With CCSD(T)//ωB97X-D3(BJ), we obtain for the gas-phase reaction SiCl(CH3)3 + Si(OH)3(Si(OH)3) → Si(CH3)3(Si(OH)3) + SiCl(OH)3 (second reactant: a molecular model of an oxygen vacancy, which is an Si-Si bond; surface modeled: silica) (remark: not checked against measurements) an enthalpy of reaction at 298 K of 7.5 kJ mol⁻¹.

Calculations on the gas-phase reaction Al(N(CH3)2)2F → Al(N(CH3)2)2 + F with RPBE//PBE0-D3(BJ) (remark: not checked against measurements) yield a reaction enthalpy at 298 K of 625.6 kJ mol⁻¹.

Calculations on vapor-phase H2 addition to VOCl3 producing VH(OH)Cl3 with CCSD(T)//ωB97X-D3(BJ) (remark: not checked against measurements) yield an enthalpy of reaction at 298 K of 117.2 kJ mol⁻¹.

With r²SCAN-D4//ωB97X-D3(BJ), we obtain for the homogeneous gas-phase protolytic reaction between NbI5 and N2H4 producing Nb(NH2NH)I4 and HI (remark: the same calculation in ωB97M-V missed its lab check on transition metals' reaction enthalpies) an enthalpy of reaction at 298 K of -48.5 kJ mol⁻¹.

Calculations on the gas-phase reaction Mg(Me-amd)2 + H2O → Mg(OH)(Me-amd) + HMe-amd (Me-amd: N,N'-dimethylacetamidinato) with CCSD(T)//PBE0-D3(BJ) (remark: not checked against measurements) yield a reaction enthalpy at 298 K of 53.0 kJ mol⁻¹.

Calculations on the gas-phase reaction Zr(N(CH3)2)4 → ZrH(N(CH3)2)3 + CH3NCH2 with r²SCAN-D4//PBE0-D3(BJ) (remark: not checked against measurements) yield a reaction enthalpy at 298 K of 191.7 kJ mol⁻¹.

With ωB97M-V//ωB97X-D3(BJ), we obtain for the gas-phase reaction Si(CH3)3(N(CH3)2) + Si(OH)2(OSiH3)2 → Si(CH3)3(OSi(OH)(OSiH3)2) + HN(CH3)2 (second reactant: a molecular model of a geminal silanol; surface modeled: silica) (remark: not checked against measurements) an enthalpy of reaction at 298 K of -74.1 kJ mol⁻¹, a ΔG_r at 1 bar and 100 °C of -69.4 kJ mol⁻¹, a ΔG_r at 1 bar and 200 °C of -67.2 kJ mol⁻¹, a ΔG_r at 1 bar and 300 °C of -64.8 kJ mol⁻¹ and a ΔG_r at 1 bar and 400 °C of -62.3 kJ mol⁻¹.

With rev-vdW-DF2//PBE0-D3(BJ), we obtain for the gas-phase reaction Al(EtCp)I2 → Al(EtCp)I + I (remark: not checked against measurements) a reaction enthalpy at 298 K of 290.3 kJ mol⁻¹.